Calculated properties

Fe<sub>3</sub>InMg<sub>2</sub> (space group R-3m)
functional: DFT (PBEsol)
elastic constant C44: 54.94 GPa
Poisson's ratio (Hill average): 0.284
longitudinal speed of sound in a polycrystal: 5.224 km/s
transverse speed of sound in a polycrystal: 2.867 km/s
elastic Debye temperature: 381.2 K

HgIr<sub>3</sub>V<sub>2</sub> (space group P4/mmm)
functional: PET-OMAD-S (machine-learned potential)
elastic constant C44: 57.40 GPa
Poisson's ratio (Hill average): 0.361
longitudinal speed of sound in a polycrystal: 4.362 km/s
transverse speed of sound in a polycrystal: 2.032 km/s
elastic Debye temperature: 279.1 K

MgNa<sub>2</sub>Se<sub>4</sub>Sn (space group I-4)
functional: PET-OMat-S (machine-learned potential)
remark: doubtful: it relaxed to a cell whose proportions differ from the given one's by over 8%
elastic constant C44: 12.74 GPa
Poisson's ratio (Hill average): 0.346
longitudinal speed of sound in a polycrystal: 3.237 km/s
transverse speed of sound in a polycrystal: 1.569 km/s
elastic Debye temperature: 167.4 K

C<sub>2</sub>N<sub>2</sub>NbZr<sub>3</sub> (space group R-3m)
functional: PET-MAD-S 1.6 (machine-learned potential)
elastic constant C44: 177.3 GPa
Poisson's ratio (Hill average): 0.223
longitudinal speed of sound in a polycrystal: 7.847 km/s
transverse speed of sound in a polycrystal: 4.686 km/s
elastic Debye temperature: 671.2 K

AlC<sub>2</sub>Nb<sub>4</sub> (space group R-3m)
functional: PET-MAD-S 1.6 (machine-learned potential)
elastic constant C44: 72.09 GPa
Poisson's ratio (Hill average): 0.302
longitudinal speed of sound in a polycrystal: 6.547 km/s
transverse speed of sound in a polycrystal: 3.484 km/s
elastic Debye temperature: 476.0 K

Pd3Pt2Fe3 (space group R-3m)
functional: EAM (force field)
remark: not the ground state
elastic constant C44: 39.68 GPa
Poisson's ratio (Hill average): 0.438
longitudinal speed of sound in a polycrystal: 4.067 km/s
transverse speed of sound in a polycrystal: 1.350 km/s
elastic Debye temperature: 193.6 K

MoSi<sub>2</sub>W<sub>2</sub> (space group P4/mbm)
functional: hybrid DFT (HSE06)
elastic constant C44: 178.2 GPa
Poisson's ratio (Hill average): 0.327
longitudinal speed of sound in a polycrystal: 5.784 km/s
transverse speed of sound in a polycrystal: 2.930 km/s
elastic Debye temperature: 404.2 K

HfMo<sub>7</sub> (space group P4/mmm)
functional: MACE-MPA-0 (machine-learned potential)
elastic constant C44: 83.05 GPa
Poisson's ratio (Hill average): 0.338
longitudinal speed of sound in a polycrystal: 6.306 km/s
transverse speed of sound in a polycrystal: 3.120 km/s
elastic Debye temperature: 411.5 K

InMnPt<sub>6</sub> (space group P4/mmm)
functional: SevenNet-0 (machine-learned potential)
elastic constant C44: 52.73 GPa
Poisson's ratio (Hill average): 0.400
longitudinal speed of sound in a polycrystal: 3.854 km/s
transverse speed of sound in a polycrystal: 1.572 km/s
elastic Debye temperature: 210.4 K

C<sub>4</sub>MoSi<sub>2</sub>W (space group P3m1)
functional: PET-OMAD-S (machine-learned potential)
elastic constant C44: 61.88 GPa
Poisson's ratio (Hill average): 0.331
longitudinal speed of sound in a polycrystal: 7.012 km/s
transverse speed of sound in a polycrystal: 3.525 km/s
elastic Debye temperature: 522.0 K

CrMnW<sub>2</sub> (space group Fm-3m)
functional: DFT (PBEsol)
elastic constant C44: 121.4 GPa
Poisson's ratio (Hill average): 0.318
longitudinal speed of sound in a polycrystal: 5.678 km/s
transverse speed of sound in a polycrystal: 2.932 km/s
elastic Debye temperature: 413.2 K

BPbZr<sub>2</sub> (space group R-3m)
functional: MACE-MPA-0 (machine-learned potential)
elastic constant C44: 16.77 GPa
Poisson's ratio (Hill average): 0.339
longitudinal speed of sound in a polycrystal: 3.839 km/s
transverse speed of sound in a polycrystal: 1.897 km/s
elastic Debye temperature: 233.2 K

BaO<sub>6</sub>RhSc (space group P312)
functional: MACE-MPA-0 (machine-learned potential)
elastic constant C44: 21.79 GPa
Poisson's ratio (Hill average): 0.376
longitudinal speed of sound in a polycrystal: 4.574 km/s
transverse speed of sound in a polycrystal: 2.040 km/s
elastic Debye temperature: 270.4 K

CoPt<sub>5</sub>Si<sub>3</sub> (space group I-4m2)
functional: PET-OMat-S (machine-learned potential)
elastic constant C44: 55.49 GPa
Poisson's ratio (Hill average): 0.359
longitudinal speed of sound in a polycrystal: 4.630 km/s
transverse speed of sound in a polycrystal: 2.172 km/s
elastic Debye temperature: 294.4 K

Cd<sub>4</sub>S<sub>3</sub>Te<sub>3</sub>Zn<sub>2</sub> (space group P3m1)
functional: SOGGA
elastic constant C44: 14.11 GPa
Poisson's ratio (Hill average): 0.354
longitudinal speed of sound in a polycrystal: 3.787 km/s
transverse speed of sound in a polycrystal: 1.801 km/s
elastic Debye temperature: 201.2 K

Al6N5As (space group R3)
functional: SevenNet-l3i5 (machine-learned potential)
elastic constant C44: 70.69 GPa
Poisson's ratio (Hill average): 0.290
Vickers hardness (empirical estimate): 11.71 GPa
longitudinal speed of sound in a polycrystal: 8.691 km/s
transverse speed of sound in a polycrystal: 4.726 km/s
elastic Debye temperature: 681.3 K

Bi<sub>2</sub>Mg<sub>4</sub>O (space group I4/mmm)
functional: SevenNet-0 (machine-learned potential)
elastic constant C44: 4.84 GPa
Poisson's ratio (Hill average): 0.385
longitudinal speed of sound in a polycrystal: 3.334 km/s
transverse speed of sound in a polycrystal: 1.440 km/s
elastic Debye temperature: 172.2 K

La3CoGa5 (space group P-62m)
functional: PET-OMat-S (machine-learned potential)
elastic constant C44: 52.75 GPa
Poisson's ratio (Hill average): 0.291
longitudinal speed of sound in a polycrystal: 3.875 km/s
transverse speed of sound in a polycrystal: 2.105 km/s
elastic Debye temperature: 249.3 K

Br<sub>4</sub>MnRb<sub>2</sub> (space group I4/mmm)
functional: DFT (PBEsol)
remark: not the ground state
elastic constant C44: 4.68 GPa
largest spin moment on one atom: 4.484 μB
Poisson's ratio (Hill average): 0.318
longitudinal speed of sound in a polycrystal: 2.764 km/s
transverse speed of sound in a polycrystal: 1.427 km/s
elastic Debye temperature: 147.8 K

Co<sub>2</sub>Ir (space group Fd-3m)
functional: DFT (PBEsol)
elastic constant C44: 98.70 GPa
largest spin moment on one atom: 1.810 μB
Poisson's ratio (Hill average): 0.344
longitudinal speed of sound in a polycrystal: 5.228 km/s
transverse speed of sound in a polycrystal: 2.548 km/s
elastic Debye temperature: 374.8 K

Al<sub>2</sub>LaO<sub>6</sub>Ti (space group P-3m1)
functional: MACE-MPA-0 (machine-learned potential)
elastic constant C44: 117.4 GPa
Poisson's ratio (Hill average): 0.338
longitudinal speed of sound in a polycrystal: 6.890 km/s
transverse speed of sound in a polycrystal: 3.410 km/s
elastic Debye temperature: 502.4 K

Sc2MnRu3 (space group P-3m1)
functional: PET-OMat-S (machine-learned potential)
elastic constant C44: 71.65 GPa
Poisson's ratio (Hill average): 0.304
longitudinal speed of sound in a polycrystal: 5.553 km/s
transverse speed of sound in a polycrystal: 2.946 km/s
elastic Debye temperature: 394.4 K

AgAu<sub>2</sub>Sb (space group P4/mmm)
functional: BLYP
elastic constant C44: 2.52 GPa

BeCd<sub>3</sub>Mg<sub>2</sub>Te<sub>6</sub> (space group P3m1)
functional: PET-OMat-S (machine-learned potential)
elastic constant C44: 12.18 GPa
Poisson's ratio (Hill average): 0.338
longitudinal speed of sound in a polycrystal: 3.366 km/s
transverse speed of sound in a polycrystal: 1.667 km/s
elastic Debye temperature: 172.8 K